Relaxed structures from a DFT study of Fe on Zn's site in Zn4SeS3 (P-43m)

They can include metastable forms and reference structures, such as a clean host or a free molecule. Learned potentials proposed many of the starting structures, and made any amorphous part.

A periodic cell (FeS18Se6Zn23, charge +3, net moment 5 μB), relaxed in HSE06:
48
Lattice="-5.4591 -5.4591 5.4591 -5.4591 5.4591 5.4591 -5.4591 0 -10.9182" pbc="T T T"
Zn -6.882 -1.409 -9.481
S -8.201 -0.015 -8.174
Zn -9.507 4.051 -6.863
Zn -6.894 1.383 -6.834
Se -5.479 -0.021 -5.45
S -8.202 2.719 -5.46
Se -10.906 -5.447 -5.426
S -8.221 -2.764 -5.433
Se -10.922 -0.014 -5.443
Fe -9.517 -4.061 -4.04
Zn -6.856 -1.403 -4.019
Zn -9.523 1.421 -4.041
S -10.912 -2.766 -2.744
S -13.65 -0.015 -2.72
S -8.208 -0.019 -2.728
S -2.739 -0.01 -2.718
S -10.937 2.722 -2.721
S -5.479 2.726 -2.729
Zn -6.853 -4.038 -1.377
Zn -9.502 -1.404 -1.374
Zn -4.06 -1.421 -1.387
Zn -12.313 1.383 -1.412
Zn -6.876 1.406 -1.397
Zn -9.551 4.032 -1.373
S -8.204 -2.745 0.009
Se -10.922 -0.016 0.003
Se -5.481 -0.015 0.003
S -8.196 2.731 0.001
Zn -9.534 -4.07 1.419
Zn -12.314 -1.426 1.38
Zn -6.875 -1.429 1.416
Zn -9.513 1.395 1.408
Zn -4.081 1.398 1.412
Zn -6.871 4.042 1.42
S -5.464 -2.751 2.738
S -13.679 0 2.715
S -8.188 -0.01 2.741
S -10.92 2.72 2.738
S -5.46 2.73 2.746
Zn -4.097 -1.4 4.045
Zn -6.887 -4.048 4.054
Zn -9.524 -1.423 4.054
Zn -6.871 1.41 4.066
S -8.2 -2.745 5.467
Se -10.927 -0.014 5.456
S -8.184 2.729 5.481
Zn -6.892 -1.401 6.844
Zn -9.523 1.395 6.858

A periodic cell (FeS18Se6Zn23, charge +1, net moment 5 μB), relaxed in DD-RSH-CAM:
48
Lattice="-5.4591 -5.4591 5.4591 -5.4591 5.4591 5.4591 -5.4591 0 -10.9182" pbc="T T T"
S -8.191 -0.007 -8.185
Zn -6.879 1.372 -6.841
Se -10.912 0.002 -5.456
Se -5.464 -0.001 -5.46
S -8.183 2.733 -5.463
Se -10.901 -5.444 -5.441
S -8.203 -2.746 -5.438
Fe -9.513 -4.059 -4.062
Zn -9.519 1.403 -4.061
Zn -6.834 -1.381 -4.023
S -10.892 -2.749 -2.75
S -8.192 0.007 -2.734
S -2.719 0.006 -2.718
S -10.92 2.735 -2.725
S -5.461 2.732 -2.726
Zn -6.831 -4.033 -1.378
Zn -9.478 -1.385 -1.376
Zn -4.061 -1.389 -1.398
Zn -12.299 1.37 -1.424
Zn -6.851 1.398 -1.394
Zn -9.538 4.042 -1.375
S -8.189 -2.742 0.012
Se -10.912 0.001 -0.008
Se -5.456 0.002 0.003
S -8.18 2.735 -0.009
Zn -9.521 -4.066 1.414
Zn -12.286 -1.419 1.376
Zn -6.856 -1.391 1.398
Zn -1.421 -1.416 1.42
Zn -9.499 1.398 1.394
Zn -4.077 1.401 1.407
Zn -6.862 4.07 1.4
S -5.457 -2.742 2.717
S -13.663 0.021 2.705
S -8.181 0.003 2.731
S -10.905 2.72 2.725
S -5.464 2.743 2.736
Zn -6.875 -4.031 4.046
Zn -4.097 -1.389 4.037
Zn -9.515 -1.392 4.054
Zn -6.858 1.404 4.058
S -8.201 -2.738 5.463
Se -10.92 -0.004 5.454
S -8.182 2.741 5.453
Zn -6.878 -1.387 6.822
Zn -9.515 1.399 6.838
S -8.188 -0.007 8.182
Zn -9.499 -1.415 9.501

A periodic cell (FeS18Se6Zn23, net moment 4 μB), relaxed in DD-RSH-CAM with forces of up to 0.15 eV/Å left:
48
Lattice="-5.4591 -5.4591 5.4591 -5.4591 5.4591 5.4591 -5.4591 0 -10.9182" pbc="T T T"
Zn -6.864 1.397 -6.853
S -8.162 -2.692 -5.49
Se -5.442 0.007 -5.469
S -8.192 2.726 -5.462
Zn -6.844 -1.377 -4.068
Zn -9.517 1.394 -4.061
Fe -9.491 -4.05 -4.037
S -10.946 -2.693 -2.708
S -5.463 -2.723 -2.732
S -8.182 0.004 -2.726
S -2.729 -0.005 -2.73
S -10.917 2.726 -2.737
S -5.446 2.72 -2.729
Zn -6.845 -4.061 -1.39
Zn -9.524 -1.38 -1.389
Zn -4.06 -1.4 -1.398
Zn -12.311 1.397 -1.409
Zn -6.855 1.401 -1.396
Zn -9.52 4.038 -1.388
S -8.188 -2.727 -0.008
Se -10.925 0.007 0.011
Se -5.46 -0.005 -0.002
S -8.185 2.721 0.011
Zn -9.508 -4.062 1.397
Zn -12.302 -1.421 1.394
Zn -6.857 -1.401 1.398
Zn -9.521 1.398 1.408
Zn -4.061 1.399 1.39
Zn -6.855 4.059 1.401
S -5.46 -2.729 2.733
S -8.188 -0.004 2.728
S -2.725 0.009 2.718
S -5.458 2.723 2.723
S -13.613 -0.045 2.76
Zn -4.061 -1.38 4.045
Zn -6.86 -4.064 4.059
Zn -9.517 -1.4 4.06
Zn -6.86 1.399 4.056
Zn -4.066 4.056 4.054
Se -5.474 5.439 5.446
S -8.184 -2.728 5.458
Se -10.914 -0.008 5.463
Se -5.461 0.006 5.454
S -8.192 2.722 5.456
Zn -6.87 -1.379 6.855
Zn -9.525 1.401 6.857
Zn -6.864 4.055 6.852
S -8.199 0.009 8.19

A periodic cell (FeS18Se6Zn23, charge -1, net moment 3 μB), relaxed in DD-RSH-CAM:
48
Lattice="-5.4591 -5.4591 5.4591 -5.4591 5.4591 5.4591 -5.4591 0 -10.9182" pbc="T T T"
Zn -9.484 -1.401 -6.852
Zn -6.85 1.424 -6.872
Zn -9.539 4.074 -6.836
Se -10.913 -5.454 -5.459
S -8.171 -2.711 -5.485
Se -5.451 0.01 -5.469
S -8.191 2.724 -5.453
Zn -6.872 -1.403 -4.098
Zn -9.521 1.396 -4.064
Fe -9.493 -4.039 -4.035
Zn -12.308 -1.401 -4.026
S -10.941 -2.711 -2.713
S -5.472 -2.726 -2.73
S -8.187 -0.002 -2.731
S -2.73 -0.006 -2.738
S -10.91 2.725 -2.735
S -5.447 2.717 -2.736
Zn -6.873 -4.09 -1.413
Zn -9.554 -1.403 -1.415
Zn -4.061 -1.406 -1.408
Zn -12.325 1.425 -1.389
Zn -6.86 1.396 -1.406
Zn -9.5 4.07 -1.414
S -8.186 -2.723 -0.013
Se -10.921 0.008 0.011
Se -5.453 -0.003 -0.001
S -8.192 2.713 0.007
Zn -9.51 -4.062 1.382
Zn -12.33 -1.389 1.417
Zn -6.86 -1.405 1.396
Zn -9.532 1.398 1.409
Zn -4.042 1.404 1.39
Zn -6.856 4.05 1.397
S -5.465 -2.717 2.735
S -8.188 -0.004 2.734
S -2.724 0.006 2.713
S -5.453 2.721 2.722
S -13.625 -0.028 2.75
Zn -6.839 -4.088 4.074
Zn -9.521 -1.406 4.064
Zn -6.853 1.4 4.065
S -8.177 -2.721 5.452
Se -10.908 -0.001 5.473
Se -5.462 -0.008 5.454
S -8.196 2.725 5.46
Zn -6.833 4.075 6.833
Zn -9.521 1.405 6.879
S -8.197 0.007 8.196

A periodic cell (FeS18Se6Zn23, charge +2, net moment 2 μB), relaxed in DD-RSH-CAM:
48
Lattice="-5.4591 -5.4591 5.4591 -5.4591 5.4591 5.4591 -5.4591 0 -10.9182" pbc="T T T"
Zn -6.874 -1.404 -9.454
Zn -6.917 1.385 -6.829
S -8.158 -2.733 -5.505
Se -10.918 -0.026 -5.454
Se -5.446 -0.009 -5.498
S -8.192 2.733 -5.442
Zn -9.52 1.388 -4.069
Fe -9.471 -3.979 -3.963
Zn -6.838 -1.406 -4.034
S -10.992 -2.722 -2.72
S -8.189 -0.022 -2.744
S -2.703 -0.015 -2.709
S -10.895 2.729 -2.737
S -5.448 2.701 -2.739
Zn -6.827 -4.031 -1.398
Zn -14.925 -1.394 -1.404
Zn -9.517 -1.396 -1.399
Zn -4.057 -1.391 -1.384
Zn -12.282 1.384 -1.442
Zn -6.861 1.394 -1.408
Zn -9.498 4.029 -1.402
S -8.212 -2.76 -0.027
Se -10.922 -0.001 -0.006
Se -5.473 -0.005 0.004
S -8.176 2.72 0.001
Zn -9.501 -4.078 1.427
Zn -12.277 -1.432 1.391
Zn -6.882 -1.405 1.383
Zn -9.491 1.389 1.399
Zn -4.088 1.408 1.4
Zn -6.854 4.056 1.399
S -5.471 -2.723 2.716
S -13.602 -0.031 2.73
S -8.179 -0.011 2.736
S -2.749 0.008 2.729
S -10.895 2.731 2.721
S -5.451 2.754 2.761
Zn -6.893 -3.995 4.04
Zn -9.523 -1.407 4.04
Zn -4.09 -1.4 4.036
Zn -6.861 1.406 4.063
Se -5.465 -5.44 5.456
S -8.213 -2.729 5.462
Se -10.905 -0.004 5.455
S -8.157 2.76 5.47
Zn -6.915 -1.381 6.829
Zn -9.522 1.434 6.845
S -8.205 0.024 8.174

A periodic cell (FeS18Se6Zn23, charge +2, net moment 4 μB), relaxed in DD-RSH-CAM:
48
Lattice="-5.4591 -5.4591 5.4591 -5.4591 5.4591 5.4591 -5.4591 0 -10.9182" pbc="T T T"
Zn -6.87 -1.414 -9.5
Zn -6.892 1.392 -6.853
Se -5.476 -0.004 -5.471
S -8.187 2.731 -5.463
Se -10.904 -5.441 -5.442
S -8.201 -2.754 -5.441
Se -10.903 -0.005 -5.449
Fe -9.511 -4.06 -4.056
Zn -9.512 1.412 -4.054
Zn -6.834 -1.392 -4.028
S -10.901 -2.752 -2.753
S -13.64 -0.008 -2.733
S -8.177 -0.005 -2.72
S -2.729 -0.001 -2.725
S -10.918 2.731 -2.726
Zn -6.829 -4.036 -1.383
Zn -14.957 -1.405 -1.413
Zn -9.488 -1.397 -1.382
Zn -4.042 -1.404 -1.401
Zn -12.295 1.383 -1.42
Zn -6.864 1.435 -1.401
Zn -9.535 4.047 -1.383
S -8.192 -2.749 0.001
Se -10.904 -0.004 -0.003
Se -5.461 -0.018 0.001
S -8.184 2.744 0
Zn -9.52 -4.06 1.412
Zn -12.294 -1.418 1.376
Zn -6.871 -1.415 1.405
Zn -9.491 1.407 1.406
Zn -4.074 1.442 1.403
Zn -6.855 4.077 1.403
S -10.918 -2.727 2.728
S -5.457 -2.744 2.721
S -13.659 0.015 2.709
S -8.177 -0.008 2.731
S -2.751 -0.014 2.719
S -10.905 2.723 2.726
S -5.465 2.744 2.742
Zn -6.878 -4.033 4.042
Zn -4.097 -1.4 4.042
Zn -9.52 -1.391 4.053
Zn -6.856 1.406 4.063
S -8.197 -2.734 5.454
Se -10.912 -0.004 5.458
S -8.173 2.735 5.459
Zn -6.883 -1.387 6.824
Zn -9.512 1.408 6.845

A periodic cell (FeS18Se6Zn23, charge -2, net moment 2 μB), relaxed in DD-RSH-CAM:
48
Lattice="-5.4591 -5.4591 5.4591 -5.4591 5.4591 5.4591 -5.4591 0 -10.9182" pbc="T T T"
Zn -6.841 1.367 -6.887
Zn -9.508 -1.366 -6.827
S -8.191 -2.735 -5.518
Se -5.423 -0.054 -5.501
S -8.174 2.722 -5.528
Se -10.844 0.075 -5.384
Zn -6.858 -1.477 -4.124
Fe -9.496 -4.019 -4.043
Zn -12.266 -1.369 -4.034
Zn -9.343 1.525 -3.891
S -10.961 -2.742 -2.723
S -8.193 -0.165 -2.733
S -2.718 0.001 -2.715
S -10.987 2.724 -2.731
Zn -7.07 1.581 -1.618
Zn -9.411 3.963 -1.495
Zn -6.889 -4.038 -1.428
Zn -9.574 -1.478 -1.39
Zn -4.098 -1.355 -1.387
Zn -12.324 1.372 -1.368
Se -5.551 0.101 -0.102
S -8.168 -2.728 0.031
Se -16.368 0.005 0.001
Se -10.948 -0.058 0.05
S -8.211 2.724 0.105
Zn -4.084 1.388 1.343
Zn -9.503 -4.106 1.364
Zn -1.407 -1.384 1.365
Zn -6.827 -1.346 1.37
Zn -9.542 1.348 1.428
Zn -6.85 4.058 1.429
Zn -12.409 -1.504 1.523
S -10.796 -2.728 2.722
S -5.463 -2.692 2.729
S -13.634 0.032 2.745
S -2.76 0.006 2.687
S -10.897 2.725 2.737
S -5.446 2.713 2.725
S -8.149 0.009 2.761
Zn -6.83 -4.063 4.078
Zn -9.472 -1.392 4.085
Zn -6.816 1.402 4.108
S -8.223 2.737 5.441
S -8.15 -2.715 5.482
Se -10.925 0 5.459
Zn -9.534 1.414 6.868
S -8.205 0.012 8.174
Zn -9.535 -1.384 9.517

A periodic cell (FeS18Se6Zn23, charge -4), relaxed in DD-RSH-CAM with forces of up to 0.11 eV/Å left:
48
Lattice="-5.4591 -5.4591 5.4591 -5.4591 5.4591 5.4591 -5.4591 0 -10.9182" pbc="T T T"
Zn -6.839 -1.38 -9.526
Zn -6.212 1.024 -7.389
Zn -9.425 -1.443 -6.698
S -8.1 2.592 -5.628
Se -10.804 -5.367 -5.302
S -8.239 -2.86 -5.303
Se -5.461 -0.112 -5.192
Zn -9.442 1.535 -4.064
Zn -6.93 -1.505 -3.885
Zn -4.031 1.293 -3.893
Fe -9.52 -4.052 -3.549
S -11.167 -2.448 -2.97
S -8.192 0.112 -2.701
S -10.968 2.708 -2.714
S -5.441 2.683 -2.656
S -2.656 -0.063 -2.551
Zn -9.946 4.745 -2.003
Zn -7.505 -3.679 -1.869
Zn -9.214 -1.878 -1.84
Zn -14.924 -1.366 -1.265
Zn -4.106 -1.431 -1.335
Zn -6.939 1.491 -1.302
Zn -12.263 1.374 -1.243
Se -10.706 -0.143 -0.173
Se -5.505 -0.005 0.073
S -8.234 2.78 0.067
S -8.183 -2.752 0.34
Zn -12.137 -1.588 1.147
Zn -9.532 1.362 1.335
Zn -6.864 4.082 1.367
Zn -4.073 1.406 1.473
Zn -6.877 -1.385 1.57
S -13.37 -0.26 2.527
S -2.763 -0.049 2.747
S -8.22 0.046 2.831
S -10.855 2.637 2.808
S -5.436 2.811 2.767
S -5.44 -2.691 2.873
Zn -9.677 -1.303 4.121
Zn -6.861 1.482 4.054
Zn -6.81 -4.065 4.205
S -8.298 -2.694 5.444
Se -11.091 0.145 5.418
Se -5.437 0.099 5.431
S -8.219 2.717 5.518
Zn -7.067 -1.159 6.735
Zn -9.659 1.396 6.876
S -8.278 0.118 8.245

A periodic cell (FeS18Se6Zn23, charge -4, net moment 4 μB), relaxed in DD-RSH-CAM:
48
Lattice="-5.4591 -5.4591 5.4591 -5.4591 5.4591 5.4591 -5.4591 0 -10.9182" pbc="T T T"
Zn -6.824 -1.366 -9.51
Zn -6.252 0.978 -7.359
Zn -9.429 -1.415 -6.746
S -8.089 2.6 -5.633
Se -10.891 0.089 -5.483
S -8.168 -2.803 -5.412
Se -5.493 -0.098 -5.139
Zn -9.433 1.539 -4.089
Zn -4.038 1.282 -3.86
Zn -6.947 -1.528 -3.837
Fe -9.507 -4.042 -3.585
S -11.191 -2.42 -2.847
S -8.193 0.154 -2.711
S -10.969 2.674 -2.746
S -2.658 -0.078 -2.55
S -5.424 2.697 -2.642
Zn -9.997 4.705 -1.95
Zn -7.447 -3.651 -1.812
Zn -9.171 -1.827 -1.794
Zn -14.91 -1.408 -1.328
Zn -4.093 -1.444 -1.326
Zn -12.239 1.334 -1.295
Zn -6.956 1.526 -1.312
Se -10.714 -0.149 -0.133
Se -5.531 -0.006 0.034
S -8.266 2.809 0.046
Se -16.283 0.035 0.061
S -8.192 -2.761 0.369
Zn -12.153 -1.588 1.182
Zn -9.519 1.368 1.331
Zn -4.102 1.404 1.423
Zn -6.881 4.083 1.356
Zn -6.876 -1.371 1.569
S -13.354 -0.295 2.649
S -2.798 -0.031 2.7
S -5.454 2.789 2.738
S -8.217 0.051 2.828
S -10.819 2.624 2.814
S -5.445 -2.69 2.861
Zn -9.664 -1.29 4.126
Zn -6.858 1.477 4.063
Zn -6.821 -4.06 4.174
S -8.277 -2.691 5.448
Se -11.089 0.143 5.42
S -8.204 2.713 5.531
Zn -7.044 -1.169 6.747
Zn -9.664 1.407 6.868
S -8.286 0.116 8.223

A periodic cell (FeS18Se6Zn23, charge -3, net moment 1 μB), relaxed in DD-RSH-CAM with forces of up to 0.13 eV/Å left:
48
Lattice="-5.4591 -5.4591 5.4591 -5.4591 5.4591 5.4591 -5.4591 0 -10.9182" pbc="T T T"
Zn -6.799 -1.301 -9.526
Zn -9.493 -1.418 -6.875
Zn -6.858 1.32 -6.767
S -8.152 -2.778 -5.65
S -8.201 2.763 -5.502
Se -10.894 -0.007 -5.432
Se -10.803 -5.307 -5.323
Se -5.585 -0.139 -5.306
Zn -9.53 1.526 -4.062
Zn -4.118 1.296 -4.024
Fe -9.301 -3.763 -3.786
Zn -7.271 -1.759 -3.746
S -11.142 -2.739 -2.684
S -2.691 -0.004 -2.661
S -8.189 0.239 -2.726
S -10.95 2.767 -2.724
Zn -7.387 -3.637 -1.91
Zn -9.196 -1.755 -1.799
Zn -4.019 -1.423 -1.368
Zn -12.234 1.322 -1.398
Zn -6.856 1.523 -1.379
Zn -15.008 -1.295 -1.339
Zn -9.552 4.077 -1.322
Se -10.776 -0.124 -0.115
Se -5.485 -0.003 -0.002
S -8.172 2.758 0.082
S -8.225 -2.778 0.193
Zn -12.245 -1.39 1.351
Zn -6.877 -1.419 1.435
Zn -9.522 1.322 1.359
Zn -4.082 1.428 1.398
Zn -6.801 4.15 1.38
S -10.862 -2.714 2.745
S -5.463 -2.73 2.744
S -13.64 -0.207 2.727
S -2.768 0.026 2.71
S -10.74 2.691 2.744
S -8.15 0.01 2.777
S -5.45 2.777 2.754
Zn -6.807 -4.079 4.132
Zn -9.578 -1.312 4.109
Zn -6.836 1.421 4.093
S -8.228 -2.71 5.433
Se -11.034 0.136 5.358
S -8.143 2.746 5.523
Zn -9.58 1.373 6.814
Zn -6.912 -1.404 6.87
S -8.226 0.024 8.157

A periodic cell (FeS18Se6Zn23, charge -3, net moment 3 μB), relaxed in DD-RSH-CAM:
48
Lattice="-5.4591 -5.4591 5.4591 -5.4591 5.4591 5.4591 -5.4591 0 -10.9182" pbc="T T T"
Zn -6.803 -1.306 -9.521
Zn -6.854 1.323 -6.769
S -8.143 -2.729 -5.675
S -8.21 2.763 -5.502
Se -10.904 0.002 -5.435
Se -10.81 -5.321 -5.335
Se -5.589 -0.132 -5.303
Zn -9.53 1.523 -4.058
Zn -4.116 1.298 -4.031
Fe -9.226 -3.763 -3.767
Zn -7.269 -1.779 -3.709
S -11.152 -2.739 -2.701
S -2.688 0.004 -2.663
S -8.192 0.237 -2.722
S -10.957 2.761 -2.719
Zn -7.349 -3.649 -1.876
Zn -9.192 -1.788 -1.82
Zn -4.007 -1.414 -1.366
Zn -15.016 -1.304 -1.35
Zn -12.248 1.314 -1.398
Zn -6.856 1.52 -1.38
Zn -9.57 4.062 -1.301
Se -10.783 -0.129 -0.121
Se -5.48 -0.002 -0.004
S -8.169 2.749 0.088
S -8.226 -2.77 0.198
Zn -12.252 -1.395 1.346
Zn -6.879 -1.412 1.435
Zn -9.518 1.313 1.356
Zn -4.082 1.432 1.389
Zn -6.806 4.149 1.379
S -10.868 -2.715 2.741
S -5.467 -2.727 2.74
S -2.767 0.034 2.703
S -10.718 2.698 2.741
S -5.453 2.772 2.748
S -13.626 -0.231 2.77
S -8.149 0.01 2.78
Zn -4.051 -1.393 4.026
Zn -6.809 -4.073 4.13
Zn -9.587 -1.308 4.1
Zn -6.839 1.428 4.092
S -8.235 -2.705 5.423
Se -11.036 0.137 5.36
S -8.145 2.748 5.526
Zn -9.586 1.379 6.813
Zn -6.924 -1.396 6.863
S -8.239 0.026 8.157

A periodic cell (FeS18Se6Zn23, charge +3, net moment 1 μB), relaxed in DD-RSH-CAM:
48
Lattice="-5.4591 -5.4591 5.4591 -5.4591 5.4591 5.4591 -5.4591 0 -10.9182" pbc="T T T"
Zn -6.881 -1.398 -9.464
Zn -6.926 1.382 -6.856
S -8.177 -2.686 -5.505
Se -5.45 0.003 -5.494
S -8.209 2.718 -5.453
Se -10.917 -5.432 -5.434
Zn -9.54 1.393 -4.068
Fe -9.411 -4.019 -3.976
Zn -6.86 -1.409 -4.011
S -10.963 -2.73 -2.741
S -8.193 -0.009 -2.732
S -2.715 -0.016 -2.702
S -10.913 2.729 -2.74
S -5.456 2.699 -2.721
Zn -6.837 -4.045 -1.39
Zn -14.924 -1.396 -1.407
Zn -9.491 -1.417 -1.395
Zn -4.047 -1.394 -1.378
Zn -12.3 1.397 -1.43
Zn -6.863 1.406 -1.387
Zn -9.516 3.993 -1.381
S -8.214 -2.777 -0.007
Se -10.932 -0.024 -0.01
Se -5.485 -0.03 0.005
S -8.175 2.719 0.019
Zn -12.295 -1.467 1.391
Zn -6.883 -1.423 1.403
Zn -9.48 1.389 1.402
Zn -4.106 1.423 1.406
Zn -6.869 4.064 1.412
Zn -9.513 -4.086 1.46
S -5.482 -2.747 2.715
S -8.195 -0.029 2.731
S -2.773 0.01 2.714
S -10.898 2.718 2.721
S -13.605 -0.065 2.762
S -5.471 2.761 2.777
Zn -9.53 -1.411 4.048
Zn -4.115 -1.39 4.01
Zn -6.895 -4.013 4.057
Zn -6.882 1.403 4.052
S -8.23 -2.74 5.47
Se -10.9 -0.017 5.473
Se -5.474 -0.023 5.463
S -8.158 2.744 5.468
Zn -6.917 -1.39 6.829
Zn -9.521 1.444 6.85
S -8.204 0.022 8.176

A periodic cell (FeS18Se6Zn23, charge +3, net moment 3 μB), relaxed in DD-RSH-CAM:
48
Lattice="-5.4591 -5.4591 5.4591 -5.4591 5.4591 5.4591 -5.4591 0 -10.9182" pbc="T T T"
Zn -6.875 -1.396 -9.485
Zn -6.896 1.391 -6.848
Se -5.489 -0.01 -5.461
S -8.179 2.747 -5.466
Se -10.907 -5.448 -5.438
S -8.203 -2.767 -5.439
Se -10.898 -0.021 -5.44
Fe -9.518 -4.067 -4.053
Zn -9.503 1.477 -4.05
Zn -6.842 -1.411 -4.027
S -10.911 -2.755 -2.752
S -8.22 -0.017 -2.756
S -13.637 -0.009 -2.731
S -2.727 -0.012 -2.73
S -10.931 2.736 -2.723
S -5.473 2.719 -2.732
Zn -6.857 -4.047 -1.374
Zn -14.955 -1.392 -1.407
Zn -9.505 -1.408 -1.385
Zn -4.058 -1.411 -1.389
Zn -12.297 1.381 -1.416
Zn -6.882 1.405 -1.413
Zn -9.544 4.051 -1.379
S -8.206 -2.746 0.006
Se -10.901 -0.003 -0.002
Se -5.487 -0.015 0.001
S -8.194 2.729 -0.012
Zn -9.525 -4.074 1.412
Zn -12.297 -1.405 1.386
Zn -6.877 -1.434 1.408
Zn -9.498 1.398 1.42
Zn -4.078 1.404 1.402
Zn -6.88 4.03 1.411
S -5.463 -2.744 2.729
S -13.668 0.011 2.716
S -2.753 -0.011 2.737
S -10.909 2.712 2.74
S -5.45 2.74 2.746
S -8.167 -0.011 2.769
Zn -6.875 -4.052 4.049
Zn -4.073 -1.417 4.04
Zn -9.521 -1.447 4.058
Zn -6.881 1.455 4.066
S -8.2 -2.752 5.461
Se -10.905 -0.007 5.459
S -8.181 2.744 5.481
Zn -6.905 -1.408 6.835
Zn -9.512 1.401 6.865

A periodic cell (FeS18Se6Zn23, charge +3, net moment 5 μB), relaxed in DD-RSH-CAM with forces of up to 0.14 eV/Å left:
48
Lattice="-5.4591 -5.4591 5.4591 -5.4591 5.4591 5.4591 -5.4591 0 -10.9182" pbc="T T T"
Zn -6.883 -1.401 -9.484
Zn -9.509 4.05 -6.861
Zn -6.902 1.382 -6.847
Se -5.491 -0.012 -5.455
S -8.185 2.735 -5.459
Se -10.907 -5.449 -5.429
S -8.214 -2.775 -5.425
Se -10.903 -0.039 -5.426
Fe -9.529 -4.071 -4.05
Zn -6.844 -1.416 -4.026
Zn -9.513 1.478 -4.04
S -8.231 -0.026 -2.753
S -10.907 -2.767 -2.743
S -13.647 -0.023 -2.727
S -2.729 -0.016 -2.719
S -10.94 2.732 -2.712
S -5.481 2.724 -2.73
Zn -6.858 -4.048 -1.37
Zn -9.511 -1.413 -1.369
Zn -4.064 -1.416 -1.392
Zn -12.314 1.381 -1.411
Zn -6.883 1.405 -1.412
Zn -9.547 4.052 -1.376
S -8.21 -2.753 0.017
Se -10.912 -0.005 0.002
Se -5.493 -0.017 -0.005
S -8.197 2.727 -0.013
Zn -9.532 -4.079 1.422
Zn -12.313 -1.405 1.39
Zn -6.877 -1.429 1.411
Zn -9.497 1.393 1.42
Zn -4.086 1.403 1.405
Zn -6.877 4.032 1.416
S -5.469 -2.745 2.731
S -13.681 0.02 2.716
S -2.76 -0.017 2.737
S -10.912 2.703 2.739
S -8.168 -0.014 2.771
S -5.463 2.729 2.751
Zn -4.074 -1.424 4.041
Zn -6.881 -4.052 4.055
Zn -9.529 -1.434 4.059
Zn -6.878 1.445 4.074
S -8.212 -2.753 5.461
Se -10.916 -0.012 5.467
S -8.186 2.739 5.482
Zn -6.909 -1.427 6.849
Zn -9.516 1.403 6.869
